{"compound": "low-density amorphous InGaZnO4 (4.75 g/cm³)", "system": "O atom (bonded to 1 In and 3 Zn at 1.90 to 2.15 Å), defect-free, quenched sample 2", "method": "r²SCAN with semicore states", "remark": "such values missed their lab check; a learned potential made the glass", "C_Q (e²qQ/h) of ¹⁷O [MHz]": 1.39}
{"compound": "a C dangling bond (backed by three Si) near the interface of SiO2 on the polar faces of 4H-SiC", "system": "0.8 Å into the 4H-SiC from interface 2, the C face, (000-1), of 4H-SiC against SiO2, total charge 0, reaction: C-H + H2O → C-OH + H2", "method": "RPBE", "remark": "one path at one site in one model; not checked against measurements", "backward barrier [eV]": 3.69}